First-principles data

- rhombohedral Na$_7$LuSeS (space group R$\bar{3}$m): r²SCAN shear modulus G 7 GPa, Young's modulus E 18 GPa
- tetragonal Be$_3$SiAs$_2$Te$_2$ (space group P$\bar{4}$m2), temperature: 300: Boltzmann equation in r2SCAN mean relative phonon linewidth at 300 K (BTE, r2SCAN) 0.23 %, relative coherence contribution to the lattice thermal conductivity at 300 K (BTE, r2SCAN) 0.27 %
- tetragonal ordered Ba$_{0.5}$Sr$_{1.5}$TiGeO$_6$ (space group P4/mmm): r2SCAN+rVV10 formation enthalpy -3.02 eV/atom
- rhombohedral Mg$_3$B$_4$O (space group R$\bar{3}$m): r²SCAN mass density 2.88 g/cm^3, energy above the lowest-energy combination of other phases 52 meV per atom, cohesive energy E$_c$ 4.92 eV/atom, density of states at the Fermi level 0.17 per eV per atom
- cubic BiIrTe (space group P2$_1$3), temperature: 600, bands: hse06, carriers: holes, doping: 19: perturbation theory (r2SCAN) clamped-ion permittivity ε$_∞$ used for AMSET transport calculations 23.0
- NiPtS2Br2 (space group P-3m1), temperature: 300: Boltzmann equation in the hybrid HSE06+D3 (remark: without scattering by spins) average κ$_L$ at 300 K (HSE06, BTE) 29.85 W/m-K, phonon thermal conductivity κ$_{ph}$ in the direction where it is lowest, from the Boltzmann equation with HSE06 at 300 K 0.63 W/m-K, max/min LTC anisotropy at 300 K (DFT-HSE06 + BTE) 70.41
- vanadium aluminium carbide MAX phase (space group P6$_3$/mmc): r²SCAN mass density 4.95 g/cm^3, energy above the lowest-energy combination of other phases -42 meV per atom, cohesive energy E$_c$ 5.72 eV/atom, density of states at the Fermi level 0.59 per eV per atom [experiment: density = 4.87 g/cm³ (MAX phase, single crystal, theoretical density from lattice constants)]
- monoclinic Y$_4$Ga$_2$O$_9$ (space group P2$_1$/c): r²SCAN formation enthalpy -3.28 eV/atom
- monoclinic HgBe$_3$Te$_4$(102) (space group C2): r²SCAN E$_{vac}$ − E$_{VBM}$ 5.48 eV
- Ca3B7C11 (space group Amm2): r²SCAN mass density 2.24 g/cm^3, cohesive energy E$_c$ 6.62 eV/atom, density of states at the Fermi level 0.215 per eV per atom
- monoclinic BiCuO$_2$ (space group C2/c): r2SCAN+U B$_0$ 31 GPa
- orthorhombic Fe$_2$F$_7$ (space group Imma): r2SCAN+U net spin moment 0.11 μB/atom
- rock salt magnesium polonide: r²SCAN shear modulus G 29 GPa, Young's modulus E 70 GPa
- rhombohedral Hf$_2$Te$_3$ (space group R3m): r2SCAN+rVV10 mass density 8.42 g/cm^3, energy above the lowest-energy combination of other phases 86 meV per atom, cohesive energy E$_c$ 5.01 eV/atom, density of states at the Fermi level 0.19 per eV per atom
- cubic Y$_4$InS$_3$ (space group Pm$\bar{3}$m): r²SCAN formation enthalpy -1.78 eV/atom
- HfSb (space group P213): r²SCAN shear modulus G 61 GPa, Young's modulus E 155 GPa
- orthorhombic Re$_3$CoOs (space group Ama2): r²SCAN formation enthalpy -0.01 eV/atom
- orthorhombic GdRuZnB$_6$ (space group Pbam): HSE06 theoretical E$_g$ (direct) 0.95 eV
- monoclinic La(N$_3$)F$_2$ (space group P2$_1$/m): r2SCANh net spin moment 0.00 μB/atom
- triclinic Sr$_{16}$Cu$_8$O$_{23}$ (space group P$\bar{1}$): r2SCAN+U formation enthalpy -2.37 eV/atom
- tetragonal Ta$_5$Fe$_6$GeSb$_4$ (space group I$\bar{4}$), double counting: fixed, bands: r2scan, kelvin: 600: r2SCAN+DMFT at 600 K with a fixed double counting, paramagnetic, with an assumed rate for phonons ρ$_{DMFT}$(600 K) 3003 micro-ohm cm
- ScMnNi2 (space group P4/mmm): r²SCAN maximum atomic magnetic moment μ$_{max}$ 3.79 μB, J$_s$ 0.92 T, magnitude of the spin polarization at the Fermi level 57 %, magnetic energy difference ΔE = E$_{other}$ − E$_{FM}$ (lowest-energy other order) 18 meV per magnetic atom
- tetragonal Fe$_5$B$_2$Bi (space group I4/mcm): r²SCAN maximum atomic magnetic moment μ$_{max}$ 2.52 μB, J$_s$ 0.00 T, magnitude of the spin polarization at the Fermi level 0.00 %, magnetic energy difference ΔE = E$_{other}$ − E$_{FM}$ (lowest-energy other order) -10 meV per magnetic atom
- Ga3Mo4Se11 (space group P321): HSEsol theoretical E$_g$ (direct) 1.90 eV, theoretical E$_g$ (with SOC) 1.78 eV, mass density 5.93 g/cm^3, energy above the lowest-energy combination of other phases 2 meV per atom
- B2 PdCu(110) (space group Pm$\bar{3}$m): r²SCAN E$_{vac}$ − E$_F$ 5.03 eV
- monoclinic GdLu$_3$O$_6$ (space group Pm): r²SCAN (remark: the magnetic order is undecided) maximum atomic magnetic moment μ$_{max}$ 6.84 μB, J$_s$ 0.21 T, magnetic energy difference ΔE = E$_{other}$ − E$_{FM}$ (lowest-energy other order) -2 meV per magnetic atom
- orthorhombic Y$_3$NbO$_7$ (space group C222$_1$): HSE06 with independent particles, at long wavelengths HSE06 independent-particle birefringence in the long-wavelength limit 0.058, static refractive index (HSE06, independent-particle approximation) 1.98
- trigonal LaSiI (space group P$\bar{3}$m1): r2SCAN, from the optical spectrum plasma frequency of the Drude term 3.66 eV
- TiNbSi2Te2 (space group P4mm): r2SCAN+rVV10 atomic volume 20.6 Å³ per atom
- monoclinic TiNb$_3$S$_8$(001) (space group P2/m): r2SCAN+rVV10 specific surface energy 0.20 J/m^2
- monoclinic Zr$_{10}$Ir$_9$AuGe$_2$Sb$_8$ (space group Cm): HSE06, on the structure from r2SCAN+rVV10, of the electrons alone, at long wavelengths birefringence Δn calculated with HSE06 0.004, HSE06 refractive index 3.762
- tetragonal MgIrIn(201) (space group P4$_2$/mmc): r²SCAN specific surface energy 1.40 J/m^2